Compound & Space group & Case & Theory & Remark & Result \\
\hline
TiNb$_2$Ge$_2$ & P4/mbm & spin-paired calculation & r2SCAN & - & formation energy per atom -0.61 eV atom⁻¹ \\
HfCo$_2$Si$_2$ & I4/mmm & - & r2SCAN & - & average volume per atom 13.1 Å³/atom \\
Ba3GaSnH5 & R3m & gap: HSE06, wavelength: 589, thickness: 500 & r²SCAN with independent particles and HSE06's gap, at long wavelengths & - & independent-particle refractive index in the long-wavelength limit 2.73; independent-particle birefringence Δn in the long-wavelength limit 0.363 \\
orthorhombic perovskite LaCrO₃ & - & - & a study of an altermagnet's splitting in HSE06 (with r²SCAN's k-mesh correction) & from a coarse k-mesh & average altermagnetic spin splitting (HSE06) 0.017 eV \\
CsMn$_2$AsS & I4mm & - & PBE & - & computed band gap E$_g$ 0.17 eV \\
Ni$_4$CrCl$_{10}$ & C2/m & - & r²SCAN+U+rVV10 & - & D$_{calc}$ 3.53 g/cm^3; energy above the convex hull of competing phases 26 meV/atom \\
ScHf2NbCu2 & P4/mmm & - & r2SCAN & - & average volume per atom 18.0 Å³/atom \\
Mn$_2$Ir$_4$AlSb & P4/mmm & - & r2SCAN & - & average volume per atom 14.6 Å³/atom \\
Sr$_3$NiRhO$_6$ & R-3c & - & r²SCAN+U & - & D$_{calc}$ 5.90 g/cm^3; energy above the convex hull of competing phases 4 meV/atom; DOS(E$_F$) 0.39 per eV per atom \\
Ac$_2$PtGe & Fm-3m & - & r2SCAN & - & average volume per atom 28.4 Å³/atom \\
LiO$_3$ & Imm2 & - & r²SCAN+rVV10 & - & G-modulus 29.1 GPa; E 72.7 GPa \\
elpasolite Rb$_2$NaYF$_6$ & Fm-3m & - & r²SCAN0 & - & computed minimum direct band gap 10.19 eV; D$_{calc}$ 3.87 g/cm^3; energy above the convex hull of competing phases 6 meV/atom \\
W$_2$C & Pnma & - & r2SCAN & - & B$_0$ 344 GPa \\
LaCo$_2$ & P6/mmm & double counting: fixed, kelvin: 600 & PBEsol+DMFT at 600 K with a fixed double counting, paramagnetic & - & charge gap of the paramagnetic DMFT solution 0.0 eV; correlation-induced mass enhancement calculated with DMFT 1.9; Sommerfeld coefficient γ per formula unit from DMFT 41.1 mJ/(mol K²); max. long-lived local moment m$_z$ (DMFT, PM phase) 0.6 μB; largest single-axis instantaneous local moment from dynamical mean-field theory 1.55 μB \\
Zr$_6$RuAs$_2$ & P-62m & - & r2SCAN & - & average volume per atom 19.9 Å³/atom \\
HfNiSi & Pnma & spin-paired calculation & r2SCAN & - & D$_{calc}$ 10.18 g/cm^3; cohesive energy per atom 6.14 eV atom⁻¹; DOS(E$_F$) 0.122 per eV per atom \\
Cs$_2$PbZnF$_6$ & Fm-3m & - & HSE06 & - & computed band gap E$_g$ 5.78 eV \\
MnGa$_4$ & Im-3m & - & r2SCAN & - & average volume per atom 17.3 Å³/atom \\
CsTl$_2$Cl$_3$ & Cmcm & - & PBE & - & average volume per atom 36.9 Å³/atom \\
SrMgSb$_2$ & Imm2 & - & r2SCAN & - & D$_{calc}$ 4.86 g/cm^3; energy above the convex hull of competing phases 25 meV/atom; cohesive energy per atom 3.02 eV atom⁻¹; DOS(E$_F$) 0.047 per eV per atom \\
Rb$_3$Na$_2$Y$_5$O$_{10}$ & P-1 & - & r2SCAN & - & formation energy per atom -2.94 eV atom⁻¹ \\
FeAl$_2$BO$_6$ & Pmn2$_1$ & - & r²SCAN+U & - & G-modulus 103 GPa; E 261 GPa \\
MnF$_2$ & P-3m1 & - & r²SCAN+U & the magnetic order is undecided & net spin moment 1.67 Bohr magnetons per atom \\
HoNiSi & Pnma & - & r2SCAN & 4f moments left out & net spin moment 0.00 Bohr magnetons per atom \\